DFT results

[HSE06 ΔSCF on r2SCAN geometries] molybdenite (moly disulfide) in P63/mmc, Ta–Cl defect pair (TaMo–ClS), 2H polytype, at the measured lattice, charge 0, atom: Mo with 5 S at 2.39 to 2.41 Å and 1 Cl at 2.47 Å, 2.5 Å from the defect (remark: such values missed their lab check, which had only other elements): Mo 3d core-electron binding energy shift (ΔCEBE) relative to the pristine lattice = 0.09 eV
[HSE06 ΔSCF on r2SCAN geometries] zinc-blende GaAs in F-43m, Mo on Ga's site, charge -1, atom: Mo with 4 As at 2.43 to 2.44 Å, part of the defect (remark: such values missed their lab check, which had only other elements; one k-point can split like atoms by about 0.3 eV): Mo 3d binding energy minus that of interstitial molybdenum in charge state 0 = -0.21 eV
[LAK ΔSCF on r2SCAN geometries] Mo(110)/monoclinic HfO2(010)/Mo(110) stack, Mo atom (bonded to 1 O at 2.23 Å, 9 Mo at 2.65 to 3.32 Å and 1 Al at 2.71 Å; bonded to the added Al; in the electrode's outer plane) at Al on Mo's site (in the electrode's outer plane) in a stack (remark: atoms' shifts narrowly missed their lab check; one small model of the interface): change in the same atom's Mo 3d binding energy on introducing the defect = -0.15 eV